Computed values

r2SCAN gives Y2Ir3Si4 (Cmce) an interband ε2 (0.5 eV) of 47, an interband ε2 (0.75 eV) of 39, an interband ε2 (1 eV) of 29, an interband ε2 (1.25 eV) of 25, an interband ε2 (1.5 eV) of 18 and an interband ε2 (2 eV) of 12.
r2SCAN predicts that La₃Mg₇Cu₄ (No. 12) has an interband ε2 (0.5 eV) of 99, an interband ε2 (0.75 eV) of 63, an interband ε2 (1 eV) of 46, an interband ε2 (1.25 eV) of 34, an interband ε2 (1.5 eV) of 23 and an interband ε2 (2 eV) of 14.
r2SCAN gives In11Sn (P6/mmm) an interband ε2 (3 eV) of 3.7 and an interband ε2 (5 eV) of 0.85.
r2SCAN predicts that Ir₂B₃ (No. 12) has an interband ε2 (0.5 eV) of 39, an interband ε2 (0.75 eV) of 22, an interband ε2 (1 eV) of 17, an interband ε2 (1.25 eV) of 16, an interband ε2 (1.5 eV) of 18 and an interband ε2 (2 eV) of 16.
r2SCAN gives SrPd2Ga5 (Immm) an interband ε2 (3 eV) of 8.2 and an interband ε2 (5 eV) of 6.2.
r2SCAN predicts that Ca₂Ni₃PdSn₄ (No. 115) has an interband ε2 (3 eV) of 7.6 and an interband ε2 (5 eV) of 6.2.
r2SCAN gives Y2Nb2Ge2C (I4/mmm) an interband ε2 (0.5 eV) of 34, an interband ε2 (0.75 eV) of 27, an interband ε2 (1 eV) of 28, an interband ε2 (1.25 eV) of 32, an interband ε2 (1.5 eV) of 21 and an interband ε2 (2 eV) of 15.
r2SCAN predicts that ZrZnGa (No. 187) has an interband ε2 (0.5 eV) of 14, an interband ε2 (0.75 eV) of 19, an interband ε2 (1 eV) of 24, an interband ε2 (1.25 eV) of 25, an interband ε2 (1.5 eV) of 24 and an interband ε2 (2 eV) of 19.
r2SCAN predicts that ZrAl₄C₄ (No. 164) has an interband ε2 (0.5 eV) of 4.3, an interband ε2 (0.75 eV) of 3.4, an interband ε2 (1 eV) of 3.8, an interband ε2 (1.25 eV) of 6.1, an interband ε2 (1.5 eV) of 6.1 and an interband ε2 (2 eV) of 9.2.
r2SCAN gives zirconium diarsenide (ZrAs₂) (No. 129) an interband ε2 (0.5 eV) of 31, an interband ε2 (0.75 eV) of 23, an interband ε2 (1 eV) of 11, an interband ε2 (1.25 eV) of 9.2, an interband ε2 (1.5 eV) of 16 and an interband ε2 (2 eV) of 26.
r2SCAN+rVV10 predicts that Sr₂RhCu (No. 160) has an interband ε2 (0.5 eV) of 61, an interband ε2 (0.75 eV) of 38, an interband ε2 (1 eV) of 19, an interband ε2 (1.25 eV) of 13, an interband ε2 (1.5 eV) of 13 and an interband ε2 (2 eV) of 13.
r2SCAN predicts that TaNb₂C₂ (No. 71) has an interband ε2 (3 eV) of 15 and an interband ε2 (5 eV) of 11.
r2SCAN predicts that Ca₃PdSn₃Ge₂ (No. 189) has an interband ε2 (0.5 eV) of 49, an interband ε2 (0.75 eV) of 24, an interband ε2 (1 eV) of 21, an interband ε2 (1.25 eV) of 27, an interband ε2 (1.5 eV) of 28 and an interband ε2 (2 eV) of 21.
r2SCAN predicts that La₂Ni₃AgAs₄ (No. 115) has an interband ε2 (0.5 eV) of 54, an interband ε2 (0.75 eV) of 39, an interband ε2 (1 eV) of 25, an interband ε2 (1.25 eV) of 15, an interband ε2 (1.5 eV) of 16 and an interband ε2 (2 eV) of 16.
r2SCAN predicts that Pd₂PtAg₂ (No. 166) has an interband ε2 (0.5 eV) of 87, an interband ε2 (0.75 eV) of 61, an interband ε2 (1 eV) of 36, an interband ε2 (1.25 eV) of 32, an interband ε2 (1.5 eV) of 24 and an interband ε2 (2 eV) of 15.
r2SCAN predicts that RhCu₆ (No. 166) has an interband ε2 (3 eV) of 9.2 and an interband ε2 (5 eV) of 4.7.